MoSi2 [I4/mmm], Ca migration by the vacancy mechanism, on Si's site, paired with a vacancy of Si | r2SCAN (remark: this method missed its lab check; may not be converged with the cell's size) | diffusion activation energy at constant vacancy concentration 0.24 eV
HfN [Fm-3m], Be migration by the vacancy mechanism, on Hf's site, paired with a vacancy of Hf | RPBE on r2SCAN geometries (remark: the same calculation in r2SCAN missed its lab check) | diffusion activation energy at constant vacancy concentration 2.88 eV
tantalum diboride [P6/mmm, no. 191], vacancy-mediated zirconium diffusion, on Ta's site, paired with a vacancy of Ta | RPBE on r2SCAN geometries (remark: the same calculation in r2SCAN missed its lab check) | diffusion activation energy at constant vacancy concentration 6.08 eV
tantalum nitride [P-62m, no. 189], vacancy-mediated platinum diffusion, on Ta's site, paired with a vacancy of Ta | optB86b-vdW on r2SCAN geometries (remark: the same calculation in r2SCAN missed its lab check; may not be converged with the cell's size) | diffusion activation energy at constant vacancy concentration 3.54 eV
niobium disilicide [P6<sub>2</sub>22, no. 180], vacancy-mediated beryllium diffusion, on Si's site, paired with a vacancy of Si | optB86b-vdW on r2SCAN geometries (remark: the same calculation in r2SCAN missed its lab check) | diffusion activation energy at constant vacancy concentration 0.88 eV
trimolybdenum silicide [Pm-3n, no. 223], vacancy-mediated aluminum diffusion, on Mo's site, paired with a vacancy of Mo | optB86b-vdW on r2SCAN geometries (remark: the same calculation in r2SCAN missed its lab check; an upper bound) | diffusion activation energy at constant vacancy concentration 1.97 eV
Ni<sub>2</sub>Al<sub>3</sub> [P-3m1, no. 164], vacancy-mediated copper diffusion, on Al's site, paired with a vacancy of Al | optB86b-vdW on r2SCAN geometries (remark: the same calculation in r2SCAN missed its lab check) | diffusion activation energy at constant vacancy concentration 0.96 eV
rhodium aluminide [Pm-3m, no. 221], vacancy-mediated osmium diffusion, on Rh's site, paired with a vacancy of Rh | PBEsol on r2SCAN geometries (remark: the same calculation in r2SCAN missed its lab check) | diffusion activation energy at constant vacancy concentration 4.66 eV
tantalum hemicarbide [P-3m1, no. 164], vacancy-mediated bismuth diffusion, on Ta's site, paired with a vacancy of Ta | optB86b-vdW on r2SCAN geometries (remark: the same calculation in r2SCAN missed its lab check) | diffusion activation energy at constant vacancy concentration 2.71 eV
RuAl [Pm-3m], Sc migration by the vacancy mechanism, on Al's site, paired with a vacancy of Al | PBEsol on r2SCAN geometries (remark: the same calculation in r2SCAN missed its lab check; a structure wasn't relaxed in its final electronic state; an upper bound; the vacancy wasn't relaxed in its final electronic state) | diffusion activation energy at constant vacancy concentration 3.20 eV
iridium oxide [P4<sub>2</sub>/mnm, no. 136], vacancy-mediated potassium diffusion, on Ir's site, paired with a vacancy of Ir | RPBE on r2SCAN geometries (remark: the same calculation in r2SCAN missed its lab check; a structure wasn't relaxed in its final electronic state; an upper bound) | diffusion activation energy at constant vacancy concentration 3.52 eV
titanium nitride [Fm-3m, no. 225], vacancy-mediated rhodium diffusion, on N's site, paired with a vacancy of N | RPBE on r2SCAN geometries (remark: the same calculation in r2SCAN missed its lab check) | diffusion activation energy at constant vacancy concentration 2.94 eV